DFT results

At the SCAN+rVV10 level, IrSn₂Pb₂ in Pnc2, no. 30 (remark: doubtful: it includes the strain energy of another functional's geometry) shows an energy of mixing from IrSn4 and IrPb4 in the P4/nbm structure of 11.22 meV/atom.